DFT results

Q: What does rev-vdW-DF2 give for the reaction Rh(CH2CHCHCH2)(Cp)* + O* → Rh(cyclo[CCHCHCHCH])(CH2CHCHCH2)* + OH* on Rh(111) (remark: this method missed its lab check)?
A: The activation barrier with respect to the separately adsorbed reactants is 1.28 eV.

Q: What does ωB97M-V/C-PCM//B3LYP-D4 give for aqueous Ge–N bond cleavage by H2O2 (O–O bond intact) in the Ge(OH)3-NHGe(OH)3 cluster model of an oxidized germanium nitride surface (microsolvated by 3 extra waters, 1 mol/L etchant, associative route) (remark: this method missed its lab check)?
A: The relative Gibbs energy of the pre-reactive complex (25 °C, separated reactants as zero) is 15.2 kJ mol⁻¹, the free-energy difference at 25 °C (first intermediate, an adduct, minus separated reactants) is 56.9 kJ mol⁻¹, the relative free energy of the second transition structure (H transfer) at 25 °C, with the sum of the isolated reactants set to zero is 62.9 kJ mol⁻¹, the G(INT2, adduct) − G(separated reactants) at 25 °C is 0.0 kJ mol⁻¹, the free energy of the third transition state (Ge-N bond breaking) with respect to the isolated reactants at 25 °C is 22.8 kJ mol⁻¹ and the relative free energy of the product complex (PC) at 25 °C, with the sum of the isolated reactants set to zero is 8.1 kJ mol⁻¹.

Q: What does r2SCAN+rVV10 give for AlCl3/TiO2-terminated tetragonal SrTiO3(001) (clean) (molecular adsorbate, areal density 0.83 nm⁻²) (remark: partly dissociated, with a bond stretched by over 18%; the real surface's reconstruction is left out)?
A: The Bader charge on the adsorbate (net, positive for electron loss) is 0.33 e and the shift in the local vacuum level above the surface upon adsorption is 1.16 eV.

Q: What does ωB97M-V/SMD//B3LYP-D4 with no outer waters give for the aqueous conversion of [Zn(C4H4NO2)(H2O)5]⁺ (octahedral, singlet, ligand bound by 1 amide N) to [Zn(C4H4NO2)(H2O)4]⁺ (trigonal bipyramidal, singlet, ligand bound by 1 amide N) (balanced by liquid water; ligand, in any protonation state: succinimidate) (remark: not checked against measurements)?
A: The standard-state Gibbs free energy change (25 °C) is 5.5 kJ mol⁻¹.

Task: estimate the HSE result for LuPdAl in P-62m, No. 189 (geometry optimized at the r²SCAN level).
Answer: average Fermi velocity 6.58 ×10⁵ m/s

Task: estimate the PBE0-D3(BJ)//ωB97X-D3(BJ) result for the gas-phase ion-pair formation e⁻ + TaCl4(SMe) → TaCl3(SMe)⁺ + Cl⁻ + e⁻ (remark: not checked against measurements).
Answer: reaction threshold energy from thermochemistry at 0 K 7.01 eV

Q: What does rev-vdW-DF2//r2SCAN+rVV10 give for the ligand transfer F* + Si(CH3)3(NMe2) → NMe2* + SiF(CH3)3, which hands NMe2 to a top Hf atom (originally bonded to 5 F and 1 O) on a-HfO2 surface, F surface density 6.7 nm⁻² (periodic surface cell, 1.19 nm² in area) (remark: not checked against measurements; one patch of a glass that a learned potential made; the surface is metastable, as it has a lower form)?
A: The adsorption energy of the reactant in the initial state, negative when bound is -0.98 eV, the energy of reaction from the isolated reactants to the adsorbed products, without desorption is -0.29 eV and the ΔE_r between separated reactants and separated products, surface in its lowest-lying structure found is -0.27 eV.

Task: estimate the r2SCAN+rVV10 result for a freestanding AlN thin film with (10-10) orientation and 6 cation layers derived from the wurtzite structure (P63mc) (clean slab with optimized in-plane lattice vectors, areas as cleaved) (remark: not checked against measurements).
Answer: polar displacement ratio u_mid/u_bulk (mid-film component along u_bulk) 100 %, magnitude of the lateral cation–anion polar displacement at the film's mid-thickness 0.590 Å and magnitude of the out-of-plane cation–anion polar displacement at the film center 0.000 Å